Computed values

Pd$_{8}$Hf in No. 139, +3% strain along the [001] axis, no transverse cell relaxation / PBEsol / calculated electronic band gap 0.00 eV
CoPtNi3Al5 in I4mm, -3% biaxial strain in the (001) plane / PBEsol / calculated electronic band gap 0.00 eV